Computed values

With PBEsol, we obtain for a rhombohedral Zn4MgS5(11-20) slab [R3m] (7.8-Å-thick slab) (remark: doubtful: it includes the strain energy of another functional's geometry) a surface energy per unit area of 0.51 J m-2.

Calculations on a monoclinic InScN2(010) slab [C2/m] (8.0-Å-thick slab) with LDA yield a mean nearest-neighbour distance of 2.158 Å, a film thickness (nucleus to nucleus) of 6.439 Å and a shortest interatomic distance of 2.024 Å.